DFT results

Formula, Space group, System, Functional, Remark, Highest zone-center phonon [cm⁻¹]
GaAl3P3Sb, Cm, at 2 GPa, GGA-PBEsol, without LO-TO splitting, 435
NbWSi, Pnma, on the lattice of HfWSi, PET-OMat-S (machine-learned potential), without LO-TO splitting, 401
Sc3MoRu4, P4/mmm, -, SevenNet-0 (machine-learned potential), without LO-TO splitting, 290
Na2YAuI5Br, P1, -, r²SCAN, without LO-TO splitting, 191